Calculated properties

According to r2SCAN+rVV10, Cs2Na3TlI6 (C2/m, No. 12) has a zz component of the Cs electric-field-gradient tensor in its principal axis system of -5.95 ×10²¹ V/m², a Cs quadrupolar asymmetry parameter η_Q of 0.26, a Cs quadrupolar coupling constant C_Q (absolute value) of 0.493 MHz, a highest NQR transition frequency for Cs of 0.105 MHz, a zz component of the Tl electric-field-gradient tensor in its principal axis system of -4.10 ×10²¹ V/m² and a Tl quadrupolar asymmetry parameter η_Q of 0.58.
At the DFT (r2SCAN) level, LaY2Ni2 (C2/c, No. 15) shows a zz component of the La electric-field-gradient tensor in its principal axis system of -5.05 ×10²¹ V/m², a La quadrupolar asymmetry parameter η_Q of 0.31, a La quadrupolar coupling constant C_Q (absolute value) of 25.2 MHz, a highest NQR transition frequency for La of 5.34 MHz, a zz component of the Y electric-field-gradient tensor in its principal axis system of -4.53 ×10²¹ V/m² and an Y quadrupolar asymmetry parameter η_Q of 0.48.
At the DFT (r2SCAN) level, CeMgTl (P-62m) shows a zz component of the Mg electric-field-gradient tensor in its principal axis system of -0.38 ×10²¹ V/m², a Mg quadrupolar asymmetry parameter η_Q of 0.19, a Mg quadrupolar coupling constant C_Q (absolute value) of 1.84 MHz and a highest NQR transition frequency for Mg of 0.549 MHz.
At the DFT (r2SCAN) level, Au3Sb2 (Ibam, No. 72) shows a zz component of the Sb electric-field-gradient tensor in its principal axis system of -7.61 ×10²¹ V/m², a Sb quadrupolar asymmetry parameter η_Q of 0.23, a Sb quadrupolar coupling constant C_Q (absolute value) of 99.9 MHz and a highest NQR transition frequency for Sb of 29.7 MHz.
At the DFT (r2SCAN) level, SrCrIrP2 (I-4m2, No. 119) shows a zz component of the Sr electric-field-gradient tensor in its principal axis system of -3.23 ×10²¹ V/m², a Sr quadrupolar asymmetry parameter η_Q of 0.00, a Sr quadrupolar coupling constant C_Q (absolute value) of 23.8 MHz, a highest NQR transition frequency for Sr of 3.97 MHz, a zz component of the Cr electric-field-gradient tensor in its principal axis system of 2.12 ×10²¹ V/m² and a Cr quadrupolar asymmetry parameter η_Q of 0.00.
According to DFT (r2SCAN), La3Ni2Ge7 (Cmmm) has a zz component of the Ni electric-field-gradient tensor in its principal axis system of -1.59 ×10²¹ V/m², a Ni quadrupolar asymmetry parameter η_Q of 0.64, a Ni quadrupolar coupling constant C_Q (absolute value) of 6.23 MHz and a highest NQR transition frequency for Ni of 3.32 MHz.
According to DFT (r2SCAN), TlSb(SO4)2 (P-3, No. 147) has a zz component of the Tl electric-field-gradient tensor in its principal axis system of 6.41 ×10²¹ V/m², a Tl quadrupolar asymmetry parameter η_Q of 0.00, a zz component of the Sb electric-field-gradient tensor in its principal axis system of -1.36 ×10²¹ V/m², a Sb quadrupolar asymmetry parameter η_Q of 0.00, a Sb quadrupolar coupling constant C_Q (absolute value) of 17.9 MHz and a highest NQR transition frequency for Sb of 5.37 MHz.
According to r2SCAN+rVV10, BaPtBiSb (Cmcm, No. 63) has a zz component of the Ba electric-field-gradient tensor in its principal axis system of 1.81 ×10²¹ V/m², a Ba quadrupolar asymmetry parameter η_Q of 0.33, a Ba quadrupolar coupling constant C_Q (absolute value) of 10.3 MHz, a highest NQR transition frequency for Ba of 5.25 MHz, a zz component of the Bi electric-field-gradient tensor in its principal axis system of -34.7 ×10²¹ V/m² and a Bi quadrupolar asymmetry parameter η_Q of 0.10.